reaction Ru(hfac)2(CO)2* → Ru(hfac)(CO)2* + hfac* on Ru(0001) precovered with 0.6 hfac per nm², 1.59 nm² cell, hfac: hexafluoroacetylacetonate by optB88-vdW//rev-vdW-DF2 (remark: the same calculation in rev-vdW-DF2 missed its lab check on clean surfaces' barriers; any barrier to entering the layer is left out; DFT didn't follow the whole path) → saddle-point energy with respect to the gaseous reactant -2.39 eV
solid Mg(C11H25N2Si)2 (C11H25N2Si has SMILES CC(C)[N-][Si](C)(C)CN1CCCCC1), molecular solid, P21/c, 4 f.u. per primitive cell by PBE0-D4//rev-vdW-DF2 (remark: the same calculation in rev-vdW-DF2 missed its lab check on differences between like compounds) → sublimation energy at 0 K without ZPE 120.2 kJ mol⁻¹, latent heat of sublimation at 298 K, estimated by subtracting 2RT from the static energy 115.2 kJ mol⁻¹, D4 contribution to ΔE_sub (static) 138.7 kJ mol⁻¹
Ta4N5 (space group I4/m), Zn on N's site, the lowest of the inequivalent sites by DFT (r2SCAN) (remark: not checked against measurements) → E_sol(Zn) vs. bulk Zn and N₂ 4.22 eV
monolayer Bi2Se3 on a polar monolayer of α-In2Se3, 1×1 on 1×1 cells, the polar layer strained to fit, the polar layer's dipole away from Bi2Se3, which lies on its sixfold side by rev-vdW-DF2 (remark: not checked against measurements) → voltage of the top-side vacuum with respect to the bottom-side vacuum -0.997 V
monoclinic hafnium dioxide (space group P2₁/c), Si on the Hf site complexed with W on the Hf site (Si_Hf–W_Hf), charge -1, spin 1/2, about C1 symmetry, nucleus: W with 7 O at 2.04 to 2.18 Å, part of the defect and with the most spin by r2SCAN on HSE06 geometries (remark: may be spin-contaminated) → Voronoi spin population of the atom 1.455 electrons
a parallel bilayer of MgCl2 on GaS in AbbA BcA stacking, sites lettered from the bottom, anions in capitals, strained to a common lattice by HSE06 on r2SCAN+rVV10 geometries (remark: not checked against measurements) → calculated band gap 3.21 eV
substitutional Si_Ti in the a-Al₂O₃-based stack between TiN(001) electrodes, O excess 5.2 nm⁻², site coordinated to 5 N and 1 O, 1.0 Å from the electrode's surface plane at interface 1, 8.6×10¹³ cm⁻² by hybrid DFT (HSE06) (remark: one site in one model; the defect moves or rebonds away from this site; another form of the defect shifts it differently; only its sign was checked against measurements) → electron injection barrier shift (positive = EWF increase) -0.26 eV
excess Sn atom dissolved in P-doped SiO2 glass with P:Si of 1:8, charge state 0, averaged over the lowest-energy site in each cell by DFT (r2SCAN) (remark: not checked against measurements; the glass is a bond-switching model) → incorporation energy with respect to bulk Sn 1.35 eV, dissolution energy with respect to a free Sn atom -1.78 eV
O vacancy decorated with 2 H atoms in the interfacial region of Al₂O₃ on GaN(0001), 4.8 Å inside the a-Al₂O₃ layer, measured from interface 1 with the Ga-face (0001) of GaN by hybrid DFT (HSE06) (remark: one site in one model; not checked against measurements) → binding energy of 2 H relative to free atoms (positive = bound), in charge state 0 before and after 4.58 eV, energy gained on binding 2 isolated hydrogen atoms, Fermi level at the CBM of GaN 4.58 eV
Ru/Re(0001) (single adatom, B step, triangular microfacet) by transition-state theory on r2SCAN+rVV10 (remark: this method missed its lab check on barriers) → step-edge diffusion hop rate per path along the lower side of the step at 25 °C 17000 s⁻¹, step-edge diffusion hop rate per path along the lower side of the step at 100 °C 680000 s⁻¹, step-edge diffusion hop rate per path along the lower side of the step at 250 °C 4.5e+07 s⁻¹, step-edge diffusion hop rate per path along the lower side of the step at 400 °C 4.7e+08 s⁻¹
α-quartz silicon dioxide (space group P3₂21), Ge on the Si site complexed with Li at an interstitial site (Ge_Si–Liᵢ), charge 0, spin 1/2, about C1 symmetry, nucleus: O with 1 Si at 1.61 Å, 1 Li at 1.83 Å and 1 Ge at 2.01 Å, 2.01 Å from the atom with the most spin by r2SCAN on HSE06 geometries (remark: this charge is never the stable one) → ¹⁷O NQCC -3.35 MHz, Voronoi spin population of the atom 0.195 electrons
amorphous oxide of In and Zn in the atomic ratio 1:5, O atom (bonded to 1 In and 3 Zn at 1.99 to 2.19 Å), pristine structure from quench run 3 by DFT (r2SCAN) (remark: such values missed their lab check; a learned potential made the glass) → ¹⁷O quadrupolar coupling constant C_Q -2.90 MHz, asymmetry ηQ of the quadrupole coupling tensor 0.50